[DFT-PBE] rock-salt lithium bromide: G-modulus = 16 GPa, elastic modulus (E) = 40 GPa [measured: shear modulus = 15.02 GPa (NaCl structure, polycrystal, 298 K, Voigt-Reuss-Hill average of single-crystal constants, from single-crystal elastic constants), Young's modulus = 37.67 GPa (NaCl structure, polycrystal, 298 K, Voigt-Reuss-Hill average of single-crystal constants, from single-crystal elastic constants)]
[DFT-PBE] beta-PtO2 (Pnnm): net magnetic moment μ = 0.00 Bohr magnetons per atom
[r²SCAN+rVV10] BaRuF6 (R-3): largest atom-resolved magnetic moment = 1.19 Bohr magnetons, magnetisation μ0M = 0.21 T, lowest energy among non-FM spin configurations, referenced to FM = 1 meV per magnetic atom
[r²SCAN+rVV10] La4Sn2BrCl3 (P3m1): atomic volume = 31.4 A^3/atom